Crystal  Symmetry  Method  Formation energy [eV/atom]
orthorhombic Co<sub>5</sub>RuAl<sub>6</sub>  Cmmm, no. 65  PET-OMat-S (machine-learned potential)  -0.6
triclinic BaNa<sub>2</sub>SiS<sub>3</sub>Se  P1, no. 1  SG4  -1.2
Au8Mg3  C2/m  HSE06 hybrid DFT  -0.4
rhombohedral ScCuS<sub>2</sub>  R-3m, no. 166  r2SCAN meta-GGA  -1.4